Simulation summary

[r2SCAN+rVV10] HgGeS in P2_1/m, #11: volume = 24 Å³/atom